First-principles data

Compound  Symmetry  System  Theory  Remark  Total magnetic moment per atom [Bohr magnetons per atom]
orthorhombic CoC₄N₂H₄Cl₂  Cmmm  2D form, N = 3 layers  r2SCAN  -  0.2
Ti₅MoMn₆  -  (001) thin film, slab thickness ca. 12 Å, Miller indices {110} referred to the underlying cubic lattice  r2SCAN  doubtful  0.5
Cr2AlC  R-3m  (11-20) surface, 8.4 Å film  LDA  -  0.7
tetragonal ordered W₁.₅Mo₀.₅Cr  P4/mmm  (101) surface, 5.8 Å slab  r2SCAN  -  0.6
trigonal Eu₂O₂S  P3̄m1  -  PBEsol+U  -  2.4
orthorhombic Ba₄TiCoO₈  Cmmm  -  HSE06  -  0.1
Nb2CrRu  P4/mmm  (110) surface, 4.4 Å film  r2SCAN  -  0.5
rhombohedral Rh₃Co₄  R3̄m  (112̄0) surface, 5.2 Å slab  r2SCAN  -  1.6
MnGe₄Se₅  -  (100) thin film, approx. thickness 9 Å, Pb instead of the outermost Ge  PBEsol  -  0.5
monoclinic Fe₉Ge  C2/m  -  PBEsol  -  1.9
Pt5Ag6  -  (100) film, about 9 Å thick ({211} on the underlying cubic axes), with Ni for the outermost Pt  PBEsol  -  0.1
cubic UCo  I2₁3  (110) surface, 4.4 Å slab  PBEsol  doubtful  0.5
MnFeAl2  -  (110) film, about 8 Å thick, with Ru for the outermost Fe  HSE06  -  1.2
orthorhombic ScTi₅Co₆  Immm  (001) surface, 18.9 Å slab  r2SCAN  doubtful  0.3
tetragonal IrNiO₄  I4₁md  -  LDA  -  0.0
tetragonal FePt₂Ga  I4/mmm  -  PBEsol  -  0.8